Computed values

PBE0-D3(BJ) gives the gas-phase reaction Mo(OiPr)5 → Mo(OiPr)4 + OiPr (remark: not checked against measurements; a ground state's spin is unsure) a bond dissociation enthalpy (BDE) at 298 K of 299.1 kJ/mol and a reaction entropy change at 298 K, 1 bar of 208 J/(mol K).